* gas-phase reaction Mn(C5Me5)2 → Mn(C5Me5) + C5Me5: ωB97M-V//PBE0-D3(BJ) (remark: not checked against measurements; the functionals disagree widely) ΔH_diss(298 K) of the bond 329.2 kJ/mol, ΔG_r at 298 K and 1 bar 254 kJ/mol, ΔG_r at 500 K and 1 bar 203 kJ/mol, ΔG_r at 700 K and 1 bar 154 kJ/mol